Simulation summary

Compound  Space group  System  Functional  Remark  Result
P8Se3S  Cm  -  vdW-DF3-opt2  doubtful: the gap is so narrow that the bands may be inverted  hole conductivity effective mass (directional harmonic mean) 0.311 m0
Cr7Mn  I4/mmm  -  PBEsol  doubtful  lowest optical-branch frequency at the BZ center (negative for an imaginary mode) 183.4 cm⁻¹
PtCu2Al  P2/m  -  PET-OMAD-S (machine-learned potential)  without LO-TO splitting  ω_max(Γ) 330 cm⁻¹
CdNa2I4  Cmmm  -  MACE-MPA-0 (machine-learned potential)  -  lowest optical-branch frequency at the BZ center (negative for an imaginary mode) 31.17 cm⁻¹
Ag2PbBr4  C2/m  -0.75% biaxial strain in the (010) plane  HSE06  doubtful: the k-points may have missed a band edge, or a crossing of bands  theoretical band gap 3.50 eV
AsSeBr  P3m1  -  PBEsol+D3+SOC  -  hole conductivity effective mass (directional harmonic mean) 0.536 m0
CoIrMnGe  F-43m  -  r²SCAN  -  lowest optical-branch frequency at the BZ center (negative for an imaginary mode) 179.3 cm⁻¹
W5Mo4  I4/mmm  at 10 GPa  r²SCAN  -  mean density of states in a window of roughly ±0.2 eV centred on EF 0.451 states/eV per atom
AlGaCaTe4  P4/nbm  -  LDA+SOC  -  theoretical direct gap Eg,dir 0.577 eV
Ta3Li2  I4/mmm  on the lattice of Ta3Cu2  HSE06  without LO-TO splitting  ω_max(Γ) 475 cm⁻¹
RbK3In4Pb2Sn2  I4mm  -  r²SCAN  -  volume 34.9 Å³ per atom
PtMo3Se8  R-3  -  HSE06  -  mean density of states in a window of roughly ±0.4 eV centred on EF 0.182 states/eV per atom; spin polarization near the Fermi level -72.09 %; largest atomic spin magnetic moment 1.709 μ_B
Pt4GeSi  P4/mmm  -  PBEsol  -  lowest optical-branch frequency at the BZ center (negative for an imaginary mode) 76.17 cm⁻¹
KSe8  I-4m2  -  LDA  -  mean density of states in a window of roughly ±0.4 eV centred on EF 0.395 states/eV per atom; maximum zone-centre vibrational frequency of the computational cell 288.5 cm⁻¹
Ti3S5Se  R3  on the lattice of Hf3S5Se  HSE06+D3(BJ)  -  theoretical direct gap Eg,dir 0.967 eV
Sn2Ba  P6_3/mmc  -  PBEsol  -  bulk resistivity at room temperature 71.6 μΩ·cm